Computed values

According to vdW-DF, VMoGeSi3 (space group Amm2) has a density of states N(E) averaged over approximately E_F ± 0.2 eV of 0.390 states/eV per atom.
According to bond-order (force field), Cd3Se2Te (space group P3m1) (+3% biaxial (0001) strain at constant perpendicular cell length) has a min. optical phonon freq. at Γ (imag. as negative) of 47.65 cm⁻¹.
At the r2SCAN level, GeSi3O8 (space group Fmm2) (at p = 12 GPa) shows a cell length a of 5.279 Å, a lattice parameter b of 12.32 Å, a lattice parameter c of 12.38 Å, a density of 2.349 g/cm^3, an average nearest-neighbour interatomic distance of 1.576 Å and a smallest first-neighbour distance of silicon of 1.556 Å.
At the Stillinger-Weber (force field) level, Zn2SeTe (space group P3m1) shows a B_0 of 78 GPa.